{"compound": "SnSi4C5", "space_group": "R3m, no. 160", "system": "biaxially strained by +1.2% in the (11-20) plane", "method": "GFN1-xTB (tight binding)", "hole mass (harmonic mean over directions) [m_e]": 1.144, "energy relative to the unstrained cell [meV/atom]": 4.509, "mean in-plane stress, positive in tension [GPa]": 5.080}
{"compound": "YbCrMnBi2", "space_group": "P3m1", "system": "+3% biaxial strain in the (0001) plane", "method": "PBE", "volume [Å³/atom]": 28}
{"compound": "BaSrW2O8", "space_group": "I-4", "method": "LDA", "remark": "doubtful", "hole mass (harmonic mean over directions) [m_e]": 2.362}
{"compound": "HfAl2BaO6", "space_group": "P4/mmm, no. 123", "system": "under 6 GPa", "method": "PBE", "lattice constant a [Å]": 3.730, "lattice constant c [Å]": 7.429, "density [g/cm³]": 7.482, "mean distance to the nearest neighbour [Å]": 1.991, "mean distance from the Ba site to its 12 nearest neighbours [Å]": 2.773}
{"compound": "GaInSb2", "space_group": "P3m1, no. 156", "system": "biaxially strained by -3% in the (10-10) plane", "method": "LAK", "volume [Å³/atom]": 33}
{"compound": "elpasolite InNaCs2Cl6", "system": "biaxially strained by -1.6% in the (001) plane", "method": "PET-OMAD-S+D3(BJ) (machine-learned potential)", "energy relative to the unstrained cell [meV/atom]": 2.749, "mean in-plane stress, positive in tension [GPa]": -1.054}
{"compound": "TiZrN2Cl2", "space_group": "Pmm2, no. 25", "method": "WC", "computed smallest direct gap [eV]": 0.977}
{"compound": "NiCoFe2", "space_group": "Cmcm, no. 63", "system": "lattice parameters set to Fe2CoPd values", "method": "PBE", "magnetic moment [μB/atom]": 2.0}
{"compound": "InN", "system": "[0001]–[1-100] shear strain: +3.6%", "method": "PBEsol", "energy relative to the unstrained cell [meV/atom]": 2.960, "shear stress [GPa]": 1.713}
{"compound": "Ni2H", "space_group": "R-3m, no. 166", "system": "-1% [0001] uniaxial strain", "method": "LDA", "magnetic moment [μB/atom]": 0.1}
{"compound": "hexagonal perovskite NiRbCl3", "system": "(0001) biaxial strain, ε_∥ = -2.25%, ε_⊥ = 0", "method": "B3LYP", "magnetic moment [μB/atom]": 0.4}
{"compound": "SnSiO4", "space_group": "Cmmm, no. 65", "system": "under 8 GPa", "method": "rigid-ion Morse (force field)", "volume [Å³/atom]": 10}